Calculated properties

DFT-r2SCAN predicts that TaN (P-62m) (ε phase, tension parallel to [2-1-10] under uniaxial-stress conditions) has a d(Ta–N) of the most stretched bond at tensile strain ε = 0% of 2.041 Å, a d(Ta–N) of the most stretched bond at tensile strain ε = 1% of 2.052 Å, a d(Ta–N) of the most stretched bond at tensile strain ε = 2.5% of 2.069 Å, a d(Ta–N) of the most stretched bond at tensile strain ε = 5% of 2.102 Å, a d(Ta–N) of the most stretched bond at tensile strain ε = 7.5% of 2.138 Å and a d(Ta–N) of the most stretched bond at tensile strain ε = 10% of 2.181 Å.